Simulation summary

bare anatase TiO2(101), F atom (bonded to Si, and to Ti of the surface; one of 2 alike) of intact adsorbed SiF4, coverage 0.86 per nm² by r2SCAN ΔSCF on r2SCAN+rVV10 geometries (remark: not checked against measurements; at best metastable, as a reacted form is lower) -> F 1s binding energy shift relative to F bonded to Si in gas-phase SiF4 -3.23 eV, F 1s binding-energy shift excluding final-state relaxation, relative to F bound to Si in gaseous SiF4 -0.87 eV, screening contribution to the F 1s binding energy shift with respect to F bound to Si in gaseous SiF4 -2.36 eV
bare amorphous InGaZnO4, F atom (in a molecule with no bond to the surface; bonded to C; one of 8 alike) of intact adsorbed octafluorocyclobutane, coverage 0.86 per nm² by r2SCAN ΔSCF on r2SCAN+rVV10 geometries (remark: not checked against measurements; one small patch, and a learned potential made the glass) -> F 1s binding energy shift relative to F bonded to C in gas-phase C4F8 -0.75 eV, F 1s binding-energy shift excluding final-state relaxation, relative to F bound to C in gaseous C4F8 0.31 eV, screening contribution to the F 1s binding energy shift with respect to F bound to C in gaseous C4F8 -1.06 eV
alpha-GaN, complex of a fluorine-on-nitrogen substitution and a cadmium-on-gallium substitution (F_{N}–Cd_{Ga}), charge -1, atom: F with 2 Ga at 1.88 to 2.03 Å and 1 Cd at 2.24 Å, part of the defect by r2SCAN ΔSCF (remark: such values missed their lab check, which had only other elements) -> F 1s XPS chemical shift vs. F on the N site (q = +2) -2.54 eV, initial-state contribution to the F 1s core-level shift relative to substitutional F on the N site in charge state +2 -2.74 eV, core-hole screening contribution to the F 1s binding-energy shift with respect to substitutional F_N with charge +2 0.20 eV
monoclinic HfO2(001) hydroxylated to 7.6 bridged OH groups/nm², F atom (bonded to Hf of the surface) of reacted HF (split into F (on Hf) and H (on O)), areal coverage of 0.95 per square nanometer by HSE06 ΔSCF on r2SCAN+rVV10 geometries (remark: not checked against measurements; other products may be lower) -> F 1s binding energy shift relative to F bonded to H in gas-phase HF -5.36 eV
bare W(110) slab, F atom (in F3W; bonded to W, and to W of the surface; one of 2 alike) of the adsorbed product of the step WF4* → WF3* + F* (earlier: WF6 dissociates at its bond to F, then the fragment gives F to the face), areal coverage of 0.88 per square nanometer by PBEsol ΔSCF on r2SCAN+rVV10 geometries (remark: not checked against measurements; the product may have lower forms) -> ΔBE(F 1s) vs. F bonded to W in WF6(g) (adsorbate-free surface work function Φ added) -3.67 eV
pristine Si0.5Ge0.5(100) with buckled dimers in a p(2×2) arrangement, F atom (bonded to Si of the surface; one of 2 alike) of reacted SF6 (split into F3S (on Ge), F (on Ge) and 2 × F (on Si)), areal coverage of 0.82 per square nanometer by PBEsol ΔSCF on r2SCAN+rVV10 geometries (remark: not checked against measurements; one random arrangement of the alloy; other products may be lower) -> F 1s binding energy shift relative to F bonded to S in gas-phase SF6 -4.57 eV
pristine monoclinic ZrO2(-111), F atom (bonded to Zr of the surface) of reacted SF4 (split into F3S (on O and Zr) and F (on Zr)), areal coverage of 0.75 per square nanometer by r2SCAN ΔSCF on r2SCAN+rVV10 geometries (remark: not checked against measurements; other products may be lower) -> core-level F 1s binding-energy shift relative to F bonded to S in gaseous SF4, a mean over 4 such atoms -4.84 eV, ΔBE_i(F 1s) vs. gas-phase SF4 (F bonded to S), mean over 4 such atoms -2.91 eV, final-state (screening) contribution to the F 1s binding-energy shift relative to F bonded to S in gaseous SF4, averaged over 4 such atoms -1.93 eV
adsorbate-free β-Si3N4(0001), F atom (bonded to Si; the higher in binding energy of 2 such) of intact adsorbed SiF4, areal coverage of 0.67 per square nanometer by HSE06 ΔSCF on r2SCAN+rVV10 geometries (remark: not checked against measurements; the surface is metastable, as it has a lower form; partly dissociated, with a bond stretched by over 18%; at best metastable, as a reacted form is lower) -> F 1s binding energy shift relative to F bonded to Si in gas-phase SiF4 -1.23 eV
clean α-Al2O3(0001), F atom (bonded to C, and to Al of the surface) of intact adsorbed CH3F, areal coverage of 0.73 per square nanometer by r2SCAN ΔSCF on r2SCAN+rVV10 geometries (remark: not checked against measurements; less sure, as electrons probably drifted into a level that the hole pulls down) -> F 1s binding energy shift relative to F bonded to C in gas-phase CH3F 1.15 eV, screening contribution to the F 1s binding energy shift with respect to F bound to C in gaseous CH3F -1.54 eV
bare Ru(0001) slab, F atom (bonded to C; F-C 1.38 Å; one of 2 alike) of intact adsorbed hexafluorobutadiene, areal coverage of 0.99 per square nanometer by PBEsol ΔSCF on r2SCAN+rVV10 geometries (remark: not checked against measurements) -> ΔEB(F 1s) + Φ(adsorbate-free surface), relative to the average over 2 F bonded to C in gaseous C4F6 -3.99 eV